{"formula": "amorphous InGaZnO_x (In/Ga/Zn molar ratio 2/1/1)", "case": "O atom (bonded to 1 In, 1 Ga and 2 Zn; 3.27 Å from the defect) at an O vacancy holding one H (charge +1; as H on metal; the missing O was bonded to 1 In, 1 Ga and 1 Zn; nearest metals Ga at 1.8 Å, In at 2.3 Å, Zn at 2.6 Å, Ga at 3.3 Å and Zn at 3.5 Å)", "xc": "LAK on r2SCAN geometries", "remark": "such values missed their lab check; a learned potential made the glass", "¹⁷O C_Q [MHz]": 3.41}
{"formula": "amorphous GaZnO_x (Ga/Zn = 1/1)", "case": "O atom (bonded to 2 Ga and 1 Zn; 2.69 Å from the defect) at an O vacancy (charge +2; the missing O was bonded to 2 Ga and 2 Zn; nearest metals Ga at 2.5 Å, Zn at 2.6 Å, Zn at 3.0 Å, Ga at 3.1 Å and Zn at 3.1 Å)", "xc": "LAK on r2SCAN geometries", "remark": "such values missed their lab check; a learned potential made the glass", "¹⁷O C_Q [MHz]": 5.64}
{"formula": "a-SiO2 with a surface OH coverage of 4.1 per nm²", "case": "reaction [C5H9O2]* + Hf(NMe2)4 → NMe2* + [C5H9O2]Hf(NMe2)3 (Hf(NMe2)4 = tetrakis(dimethylamido)hafnium) at a full inhibitor layer of pivalic acid (bound by tBuCOOH + OH* → C5H9O2* + H2O; 2.8 per nm²), less one molecule per cell,, 1.45 nm² cell", "xc": "r2SCAN+rVV10", "remark": "not checked against measurements; an unconfirmed saddle; one patch of a glass that a learned potential made; the slab has a lower form", "energy of the transition state with respect to the separated reactants [eV]": 0.19, "surface reaction barrier starting from the adsorbed state [eV]": 1.14}
{"formula": "amorphous InGaO_x (In/Ga = 1/2)", "case": "In atom (bonded to 5 O; 2.80 Å from the defect) at interstitial H (charge -1; as a hydroxyl; nearest metals In at 2.4 Å, In at 2.7 Å, In at 2.7 Å, In at 2.8 Å and In at 3.0 Å)", "xc": "r2SCAN meta-GGA", "remark": "not checked against measurements; a learned potential made the glass; it may ionize in a larger cell; metals trap two of the electrons, and in HSE06 such forms are almost never as stable as charge +1; includes a lasting rearrangement of the glass; without the cell's charged background, about 0.2 eV higher per unit of positive charge; with the core hole its sign may differ", "initial-state indium 1s core-electron binding energy minus its mean value in the film without defects [eV]": 0.03, "initial-state chemical shift of the In 1s XPS binding energy from the same atom's defect-free value [eV]": 0.22}
{"formula": "a-Al2O3 (7.2 F/nm²)", "case": "Si atom (bonded to 2 H and 2 Cl) of intact adsorbed SiH2Cl2, coverage 0.90 per nm²", "xc": "HSE06 ΔSCF on r2SCAN+rVV10 geometries", "remark": "its lab check passed, but had no case like this; one small patch, and a learned potential made the glass; the surface is metastable, as it has a lower form", "silicon 2p3/2 ionisation energy referred to the adsorbate-free surface's vacuum level after calibration against a single measured line [eV]": 108.98}
{"formula": "second transition state in the aqueous cleavage of the Si-Si bond of Si(SiH3)2(OH)-SiH3 (a cluster model of silicon) by HF", "case": "4 further explicit waters, etchant at 1 mol/L, associative path; at this point: Si-Si breaks", "xc": "ωB97M-V/SMD//B3LYP-D4", "Wiberg index of the scissile Si–Si bond to the leaving group": 0.15, "IAO partial charge of the central Si [e]": 1.07, "partial charge on the leaving silicon from intrinsic atomic orbital analysis [e]": -0.24}
{"formula": "clean Si(001)-2×1", "case": "reaction PH3(g) → PH2* + H* (dissociative adsorption; PH2 goes to the Si atom and H to the As atom) at the two atoms of one dimer (bare Si and bare As), 2.36 nm² cell", "xc": "HSE06-D3(BJ)//r2SCAN+rVV10", "remark": "not checked against measurements; its electronic state is in doubt; the adsorbed state is at another site", "precursor-state adsorption energy before reaction (negative = bound) [eV]": -1.44}
{"formula": "reaction of HF with Ga(OH)2(H2O)–SbH2 (model compound for GaSb) that cleaves the Ga–Sb linkage in aqueous solution", "case": "3 further explicit waters, etchant at 1 mol/L, a second alternative to the lowest path found, a path on which the metal first binds the new group", "xc": "PBE0-D3(BJ)/SMD//B3LYP-D4", "remark": "this method missed its lab check; the metal has fewer neighbors than in many solids, so may react far more easily than its film; the metal may hold too few waters; ωB97M-V's barriers on metals are below measured ones", "ΔG‡(25 °C, largest rise from reactants or any earlier minimum) [kJ/mol]": 131.2}
{"formula": "isolated system of one neutral boron atom and one neutral scandium atom", "case": "lowest electronic state found, head-on collision, by centre-of-mass energy", "xc": "scalar-relativistic CCSD(T)", "remark": "not checked against measurements", "turning-point distance for a collision energy of 1 eV [Å]": 1.574, "turning-point distance for a collision energy of 3 eV [Å]": 1.408, "turning-point distance for a collision energy of 10 eV [Å]": 1.153, "turning-point distance for a collision energy of 30 eV [Å]": 0.932, "turning-point distance for a collision energy of 100 eV [Å]": 0.709, "turning-point distance for a collision energy of 300 eV [Å]": 0.4947}
{"formula": "oxygen vacancy occupied by one hydrogen atom in low-density amorphous InGaZnO4 (ρ = 5.53 g/cm³)", "xc": "DD-PBE0", "remark": "a learned potential made the glass; not checked against measurements", "std. dev. of the lowest single-hop energy barrier over sites, H migration among metal sites, charge state +1 [eV]": 0.86, "standard deviation among sites of the lowest single-hop barrier for hydrogen hopping from a metal to a hydroxyl, charge state +1 [eV]": 0.24}
{"formula": "[Cr(NH3)4(OH)(H2O)]2+ cation in aqueous media", "case": "octahedral, quartet", "xc": "B3LYP-D4/C-PCM with no outer waters", "highest harmonic vibrational frequency [cm-1]": 3805}
{"formula": "amorphous InGaZnO_x (In/Ga/Zn molar ratio 4/2/3)", "case": "Zn atom (bonded to 5 O; 2.22 Å from the defect) at interstitial H (charge -1; as a hydroxyl; nearest metals Ga at 2.2 Å, Zn at 2.2 Å, Ga at 2.5 Å, Zn at 2.6 Å and In at 3.1 Å)", "xc": "LAK on r2SCAN geometries", "remark": "such values missed their lab check; a learned potential made the glass; metals trap two of the electrons, and in HSE06 such forms are almost never as stable as charge +1; includes a lasting rearrangement of the glass", "⁶⁷Zn NMR quadrupolar coupling parameter C_Q [MHz]": 27.1}
{"formula": "zinc blende GaN with Zn on 8.33% of the cation sites and Ta on 4.17% of the cation sites", "case": "stress-free, one quasi-random Ga42Zn4Ta2N48 cell", "xc": "DFT-LDA", "remark": "the same calculation in HSE06 missed its lab check", "calculated band-gap energy (counting any defect levels) [eV]": 1.08}
{"formula": "a-HfO2 with a surface OH coverage of 6.7 per nm²", "case": "reaction C6H5S* + H2O → PhSH + OH* at a full inhibitor layer of benzenethiol (bound by PhSH + OH* → C6H5S* + H2O; 4.2 per nm²), 1.19 nm² cell, gas at 10 Pa", "xc": "transition-state theory on rev-vdW-DF2//r2SCAN+rVV10", "remark": "r2SCAN+rVV10 missed its lab check on layers' densities and losses; a higher saddle may lie on the way; an unconfirmed saddle; one patch of a glass that a learned potential made; the loss may only thin the layer; the top comes before the co-reactant splits; with estimated vibrations", "lg(r_net / s⁻¹) per site, competing pathways excluded, T = 150 °C": -1.6, "lg(r_net / s⁻¹) per site, competing pathways excluded, T = 250 °C": -0.7, "lg(r_net / s⁻¹) per site, competing pathways excluded, T = 350 °C": 0.0, "lg(r_net / s⁻¹) per site, competing pathways excluded, T = 450 °C": 0.5}
{"formula": "Al(Me-AMD)(CH3)2 adsorbed on Al/Rh-terminated RhAl(110)", "case": "Me-amd: N,N'-dimethylacetamidinate", "xc": "rev-vdW-DF2", "shortest adsorbate-to-substrate Al–Rh bond distance [Å]": 2.60, "shortest adsorbate-surface Al-Al bond length [Å]": 2.97, "shortest adsorbate-to-substrate N–Al bond distance [Å]": 1.99, "shortest adsorbate-to-substrate N–Rh bond distance [Å]": 2.23, "longest Al-C bond length in the adsorbate [Å]": 2.01, "longest C-N bond length in the adsorbate [Å]": 1.49}
{"formula": "amorphous In-Ga-Zn oxide (In:Ga:Zn = 1:1:2)", "case": "In atom (neighbours O at 2.04, 2.09, 2.12, 2.14 and 2.31 Å; nearest metal Zn at 2.92 Å; 4.61 Å from the defect) at an O vacancy (charge +1; the missing O was bonded to 2 Ga and 1 Zn; nearest metals Ga at 1.7 Å, Ga at 2.2 Å, Ga at 3.1 Å, Zn at 3.3 Å and Zn at 3.4 Å)", "xc": "LAK on r2SCAN geometries", "remark": "a learned potential made the glass; this form is never the stable one in HSE06", "Ns↑ − Ns↓ in the atom's PAW sphere [electrons]": 0.005, "on-site p spin magnetisation within the PAW radius [electrons]": 0.002, "on-site d spin population (PAW sphere) [electrons]": 0.001}